Calculated properties

LC-ωPBE gives a Si-centred dangling bond with O₂Si back-bonds near the interface of SiO2 grown on Si(111) (1.4 Å into the amorphous SiO2 from interface 1, total charge 0, reaction: Si• + HCl → Si-Cl + H) (remark: one path at one site in one model; the released atom ends up bonded, not free; an end point may not be fully relaxed; not checked against measurements) an energy of the final state relative to the neutral dangling bond alone and HCl in the gas of -0.77 eV.
DD-PBE0 on HSE06 geometries predicts that the Zr–Y complex (Zr_Al–Y_Al) in 2H-aluminium nitride (charge 0, spin 1/2, about Cs symmetry, nucleus: Al with 4 N at 1.86 to 1.90 Å, 3.21 Å from the atom with the most spin, mean of 2 alike) (remark: the sign means little, as η is near 1) has a quadrupole coupling eQVzz/h of ²⁷Al of 2.12 MHz.